Crystal	System	Theory	Remark	Ga 1s binding energy shift in the initial-state approximation, relative to the Ga mean in the pristine film [eV]	Initial-state Ga 1s core-level binding energy shift relative to the same atom in the defect-free structure [eV]
amorphous InGaZnO4	Ga atom (bonded to 4 O; 3.61 Å from the defect) at interstitial H (charge -1; as H on metal; nearest metals In at 1.7 Å, Ga at 1.9 Å, Ga at 2.9 Å, In at 3.4 Å and In at 3.5 Å)	r²SCAN	not checked against measurements; a learned potential made the glass; usually not the lowest form at this charge; without the cell's charged background, about 0.2 eV higher per unit of positive charge; with the core hole its sign may differ	-0.17	0.02